Q: What does PET-OMat-S (machine-learned potential) give for Sn2Pb2CGe3 [R3m]?
A: The shear modulus (Hill average) is 21.27 GPa, the Young's modulus (Hill average) is 55.11 GPa, the elastic constant C11 is 75.57 GPa, the elastic constant C12 is 32.85 GPa, the elastic constant C13 is 24.97 GPa and the elastic constant C33 is 87.01 GPa.

Q: What does GFN1-xTB (tight binding) give for 3C-SiC [F-43m] (+1% biaxial strain in the (111) plane)?
A: The lowest optical phonon at the zone centre (negative if imaginary) is 664.5 cm⁻¹.

Q: What does PW91 give for trigonal Cd2S7SeZn6 [P3m1]?
A: The hole mass (harmonic mean over directions) is 0.539 m_e.

Q: What does PET-MAD-S 1.6 (machine-learned potential) give for B2 YZn [Pm-3m] (-2% biaxial strain in the (111) plane)?
A: The energy relative to the unstrained cell is 7.038 meV/atom and the mean in-plane stress, positive in tension is -2.546 GPa.

Task: estimate the DFT-PBE result for trigonal Mn7Nb2Ti3 [P-3m1].
Answer: largest spin moment on one atom 0.720 μB

Task: estimate the DFT-r2SCAN result for orthorhombic BrI2PbRb [Pmmm] (geometry optimized under 1.5 GPa from a Pmmm cell).
Answer: volume 41.6 Å³/atom

Task: estimate the DFT-PBEsol result for orthorhombic O5Ta2 [Pmmn] (+1.5% equibiaxial strain in (001)).
Answer: lattice constant a 3.903 Å, lattice constant b 13.21 Å, lattice constant c 3.859 Å, density 7.376 g/cm³, mean distance to the nearest neighbour 1.955 Å and shortest distance from Ta to its first shell of neighbours 1.929 Å
When unstrained O5Ta2 (phase not stated) is measured, the density is 8.2 g/cm³ (given as specific gravity).

Task: estimate the PET-OMat-S+D3(BJ) (machine-learned potential) result for tetragonal MoO10V2W [P-4] ([100] axis strained uniaxially by -1%).
Answer: energy relative to the unstrained cell 0.434 meV/atom and uniaxial stress, positive in tension -1.087 GPa

Task: estimate the PW91 result for monoclinic AlAs3GaIn [Cm].
Answer: calculated smallest direct gap 0.547 eV

Q: What does DFT-PBEsol give for orthorhombic I6K4Pb [Pbam] (+3% [001] uniaxial strain, lateral dimensions fixed)?
A: The energy relative to the unstrained cell is 2.503 meV/atom and the uniaxial stress, positive in tension is 0.657 GPa.

Task: estimate the DFT-PBEsol result for monoclinic ordered Ga0.75Al0.25N [Cm] ([001] axis strained uniaxially by -2.4%).
Answer: volume 11.0 Å³/atom

Q: What does RPBE give for a 2D form of ReSTe (remark: doubtful)?
A: The work function is 3.73 eV.

Q: What does DFT-PBEsol give for tetragonal ordered Cd0.5Hg0.5Te [P-4m2] (+2% [100] uniaxial strain, lateral dimensions fixed)?
A: The lowest optical phonon at the zone centre (negative if imaginary) is 25.35 cm⁻¹.

Task: estimate the MS2 result for monoclinic As2Br2PtTa [Pm] (remark: doubtful: it includes the strain energy of another functional's geometry).
Answer: formation energy -0.29 eV/atom

Q: What does PBE+D3(BJ) give for trigonal NbSSe3W [P3m1]?
A: The density of states within about 0.2 eV of the Fermi level is 0.455 states/eV per atom.

Q: What does MACE-MPA-0 (machine-learned potential) give for trigonal AlCdSi2Sr [P3m1]?
A: The volume is 24.4 Å³/atom.